With HSE06, we obtain for BaLaPtTe3 (No. 63) a calculated band gap with spin-orbit coupling of 0.00 eV.
With r2SCAN+rVV10, we obtain for TlAuSe (No. 74) a calculated band gap with spin-orbit coupling of 0.00 eV.
Calculations on Mg2PdBi2 (No. 72) with HSE06 yield a calculated band gap with spin-orbit coupling of 0.00 eV.
Calculations on Cs4Pa3Si4O17 (C2/m) with r²SCAN yield a calculated band gap with spin-orbit coupling of 0.00 eV.
Calculations on EuAmZrVO6 (No. 8) with r2SCAN+U yield a calculated band gap with spin-orbit coupling of 0.00 eV.
With r²SCAN, we obtain for MnTa6C3S6 (C2/m) a calculated band gap with spin-orbit coupling of 0.00 eV.
Calculations on BaAu5In (R-3m) with HSE06 yield a calculated band gap with spin-orbit coupling of 0.00 eV.
With r²SCAN, we obtain for YbCu2 (No. 194) a calculated band gap with spin-orbit coupling of 0.00 eV.
Calculations on Nb8Co2PdSb4 (No. 121) with r²SCAN yield a calculated band gap with spin-orbit coupling of 0.00 eV.
With r²SCAN, we obtain for NiIr5Ga4 (No. 123) a calculated band gap with spin-orbit coupling of 0.00 eV.
Calculations on GdPaMn4Si4 (No. 123) with r²SCAN yield a calculated band gap with spin-orbit coupling of 0.00 eV.
Calculations on ullmannite-type NiSbSe with HSE06 yield a calculated band gap with spin-orbit coupling of 0.00 eV.
With r²SCAN, we obtain for La4Pt2Ga5 (P2/m) a calculated band gap with spin-orbit coupling of 0.00 eV.
With r2SCAN+rVV10, we obtain for Cs3Rb4NaI8 (No. 166) a calculated band gap with spin-orbit coupling of 3.89 eV.
With HSE06, we obtain for SrNiPdBi2 (P21/m) a calculated band gap with spin-orbit coupling of 0.00 eV.
Calculations on Ag2AuAsTe4 (No. 10) with HSE06 yield a calculated band gap with spin-orbit coupling of 0.00 eV.